Q: What does r²SCAN give for NaInPo2 [R-3m]?
A: The net magnetic moment is 0.00 μB per atom.

Task: estimate the PBEsol result for Co3Si [Cmcm].
Answer: net magnetic moment 0.71 μB per atom